Simulation summary

Compound  Space group  Functional  Frequency of the highest optical mode at Γ in the computed cell [cm^-1]  Mixing energy relative to NiSiP2 and CoSiP2 in the P-4m2 structure [meV atom⁻¹]
Co2 Ni1 P6 Si3  C2  HSE  570.4  -19.28